First-principles data

[rev-vdW-DF2] α-cristobalite SiO2(101) with 4.9 single silanols per nm², band of the O-H stretch of hydrogen-bonded OH bonded to Si (one mode per cell) at the reacting site before the step O-HfCl3* + iPrOH → O-HfCl2(OiPr)* + HCl (earlier: HfCl4 binds at O-H and loses Cl as HCl), 1.6 nm² cell (remark: such values missed their lab check in r2SCAN+rVV10): harmonic frequency = 3487 cm^-1
[HSE06 at r2SCAN's lattice] zinc-blende aluminum arsenide [F-43m], H at an interstitial site next to H at an interstitial site (H_i–H_i), charge 0, nearly D2d symmetry, local vibrational mode: the 3rd highest of 3, mainly a rattling of the whole H2 molecule: ω_harm (64-site cell, 1 k-point) = 553 cm^-1
[rev-vdW-DF2] 4H-SiC(0001) surface with each topmost Si atom terminated by one OH group, band of the Si-O stretch of OH bonded to Si (the lower in wavenumber of 2 such; 6 modes per cell) at the reacting site before the step O-H* + Hf(NMe2)4 → O-Hf(NMe2)3* + HNMe2, in-plane cell area of 1.0 nm² (remark: an idealized termination): harmonic band position averaged over modes with intensities as weights = 821 cm^-1
[r2SCAN+rVV10] clean Mo(110) surface, band of the twist of CH2 bonded to C and Ru (mixed with the rock of CH2 bonded to C and Ru; the lower in wavenumber of 2 such; one mode per cell) at the reacting site after the step Ru(dmbd)(CO)3 → Ru(dmbd)(CO)2* + CO* (dmbd = 2,3-dimethylbutadiene), in-plane cell area of 1.1 nm² (remark: such values missed their lab check in r2SCAN+rVV10; the product may have lower forms): harmonic frequency = 746 cm^-1
[r²SCAN] zinc-blende indium phosphide [F-43m], Mg-on-In substitution next to a Be-on-In substitution (MgIn–BeIn), charge 0, Cs symmetry, local vibrational mode: the 3rd highest of 11 found about its light atoms (remark: the defect has a further local mode, which wasn't calculated; further local modes may be missing): harmonic vibrational frequency = 398 cm^-1, ω_harm (64-site cell, 1 k-point) = 396 cm^-1, ω_harm (²⁶Mg substituted for ²⁴Mg at the defect Mg) = 390 cm^-1
[r²SCAN] diamond (carbon), C self-interstitial next to Sn at a substitutional site (C_i–Sn_C), charge +1, Cs symmetry, further mode above the host's phonon bands: the highest of 4 calculated, largest on a C with 4 C as neighbours (remark: the defect has a further local mode, which wasn't calculated): harmonic vibrational frequency = 2246 cm^-1
[RPBE at r2SCAN's lattice] zinc-blende SiGe [F-43m], Si vacancy next to a B-on-Si substitution (VSi–BSi), an ordered alloy, charge 0, Cs symmetry, local vibrational mode: the 3rd highest of 3, mainly a stretch of Ge-B (remark: the cell may be too small; may depend on the cell's size and k-points): harmonic vibrational frequency = 491 cm^-1
[GGA-PBEsol] amorphous InGaZnO4 surface carrying 6.9 × 10¹⁴ OH/cm², band of the Ga-O stretch of O bonded to two Ga and In (mixed with the In-O stretch of O bonded to two Ga and In; one mode per cell) at the reacting site after the step O-GaMe2* + H2O → O-GaMe(OH)* + CH4 (earlier: GaMe3 binds at O-H and loses Me as CH4), in-plane cell area of 1.2 nm² (remark: such values missed their lab check in r2SCAN+rVV10; one small patch, and a learned potential made the glass; the product may have lower forms): harmonic frequency = 627 cm^-1
[r2SCAN+rVV10] clean Ir(111) surface, band of the umbrella of CH3 bonded to C (one mode per cell) at the reacting site before the step Et* + H* → C2H6 (earlier: C2H6 dissociates at a bond to H), in-plane cell area of 1.0 nm² (remark: such values missed their lab check in r2SCAN+rVV10): harmonic frequency = 1369 cm^-1
[r²SCAN] wurtzite zinc oxide [P63mc], Zn vacancy next to a S-on-O substitution (VZn–SO), charge -2, Cs symmetry, local vibrational mode: the highest of 4 found about its light atoms, in a phonon gap (remark: its lab check passed, but had no case like this): harmonic vibrational frequency = 353 cm^-1, harmonic wavenumber ω for the ³⁴S-labeled defect (³⁴S replacing its own ³²S) = 346 cm^-1
[r2SCAN+rVV10] Si(100)-(2×1), with one NH2 and one H on each dimer, and every NH2 on the same side of the row, band of the Si-H stretch of SiH bonded to three Si (one mode per cell) at the reacting site after the step N-H* + Hf(NEtMe)4 → N-Hf(NEtMe)3* + HNEtMe, 1.2 nm² cell (remark: the product may have lower forms): harmonic frequency = 2181 cm^-1, Morse estimate of the anharmonic vibrational wave number = 2103 cm^-1, harmonic band position after H → D exchange = 1568 cm^-1
[RPBE at r2SCAN's lattice] wurtzite aluminum nitride, N vacancy next to a B-on-Al substitution (VN–BAl), charge +1, Cs symmetry, local vibrational mode: the highest of 2 (remark: may lie within the host's longitudinal optical band): harmonic vibrational frequency = 964 cm^-1
[RPBE at r2SCAN's lattice] cubic yttrium oxide, Zr-on-Y substitution next to a Si-on-Y substitution (ZrY–SiY), charge -1, C1 symmetry, local vibrational mode: the highest of 2 found about its light atoms, mainly a stretch of O-Si (remark: its lab check passed, but had no case like this): harmonic vibrational frequency = 728 cm^-1
[rev-vdW-DF2] hydroxylated h-La2O3(0001) slab carrying 10.0 OH groups per nm², band of the bend of OH bonded to two La (mixed with the bend of OH bonded to three La; the 3rd highest in wavenumber of 3 such; one mode per cell) at the reacting site before the step O-H* + MoO2Cl2 → O-MoO2Cl* + HCl, in-plane cell area of 1.2 nm² (remark: such values missed their lab check in r2SCAN+rVV10; one of several forms of this termination): harmonic frequency = 458 cm^-1
[RPBE at r2SCAN's lattice] sinoite (disilicon dinitride oxide), P-on-Si substitution (PSi), charge -1, C1 symmetry, local vibrational mode: the only one, mostly of atoms other than the defect's P, in a phonon gap (remark: its lab check passed, but had no case like this): harmonic vibrational frequency = 803 cm^-1
[RPBE at r2SCAN's lattice] cuprite (cuprous oxide), H at an interstitial site next to a N-on-O substitution (H_i–N_O), charge 0, Cs symmetry, local vibrational mode: the 2nd highest of 5, a bend or wag of H across its bond to N (remark: the structure may be metastable in r2SCAN): harmonic vibrational frequency = 838 cm^-1
[RPBE at r2SCAN's lattice] cubic boron nitride, H at an interstitial site next to a B vacancy (H_i–V_B), charge -2, C3v symmetry, local vibrational mode: the only one, mainly a stretch of N-H: harmonic vibrational frequency = 2759 cm^-1
[r2SCAN+rVV10] β-Si3N4(0001) surface terminated with 6.0 NH2 and 6.0 NH per nm², gain peak (mostly the antisymmetric N-H stretch of weakly hydrogen-bonded NH2 bonded to Hf and Si) in the infrared difference spectrum (after less before, reacting groups only, field normal to the surface, 20 cm-1 line width) of the step N-H* + HfCl4 → N-HfCl3* + HCl, in-plane cell area of 1.5 nm² (remark: such values missed their lab check in r2SCAN+rVV10; the product may have lower forms): harmonic frequency = 3557 cm^-1
[r²SCAN] hafnium silicate (HfSiO4) [I41/amd], P-on-Si substitution next to a La-on-Hf substitution (PSi–LaHf), charge 0, C2v symmetry, local vibrational mode: the only one (remark: its lab check passed, but had no case like this; may lie within the host's longitudinal optical band): harmonic vibrational frequency = 1139 cm^-1
[r2SCAN+rVV10] clean Ru(0001) surface, gain peak (mostly the antisymmetric C-H stretch of CH3 bonded to N; the lower in wavenumber of 2 such) in the infrared difference spectrum (after less before, reacting groups only, field normal to the surface, 20 cm-1 line width) of the step Ti(NMe2)4 → Ti(NMe2)3* + NMe2*, in-plane cell area of 1.0 nm² (remark: such values missed their lab check in r2SCAN+rVV10; the product may have lower forms): harmonic frequency = 2964 cm^-1
[GGA-PBEsol] hydroxylated (-111)-oriented monoclinic HfO2 surface with 2.3 × 10¹⁴ terminal and 2.3 × 10¹⁴ bridging OH per cm², band of the Al-C stretch of CH3 bonded to Al (mixed with the skeletal bend at Al bonded to two C and two O; rock of CH3 bonded to Al; one mode per cell) at the reacting site after the step O-H* + AlMe3 → O-AlMe2* + CH4, in-plane cell area of 1.3 nm² (remark: such values missed their lab check in r2SCAN+rVV10; the product may have lower forms): harmonic frequency = 652 cm^-1
[r²SCAN] zinc-blende gallium arsenide, Ga vacancy next to a Si-on-Ga substitution (VGa–SiGa), charge -2, Cs symmetry, local vibrational mode: the 3rd highest of 3: harmonic vibrational frequency = 353 cm^-1, ω_harm (64-site cell, 1 k-point) = 347 cm^-1, harmonic wavenumber for ²⁸Si → ³⁰Si isotopic substitution at the Si atom of the defect = 343 cm^-1
[PBEsol at r2SCAN's lattice] β-gallium oxide, N-on-O substitution next to a Ca-on-Ga substitution (NO–CaGa), charge +3, at a 6-fold site of Ga and a 3-fold site of O, C1 symmetry, local vibrational mode: the 2nd highest of 2, an asymmetric O-N-O stretch (remark: its lab check passed, but had no case like this): harmonic vibrational frequency = 948 cm^-1
[r2SCAN+rVV10] otherwise clean Si0.75Ge0.25(001)-2×1, loss peak (mostly the Si-H stretch of SiH bonded to three Si) in the infrared difference spectrum (after less before, reacting groups only, field normal to the surface, 20 cm-1 line width) of the step Cl* + H* → HCl(g) (at the two atoms of one dimer (Si-Cl and Si-H)), in-plane cell area of 2.4 nm² (remark: the product may have lower forms): harmonic frequency = 2174 cm^-1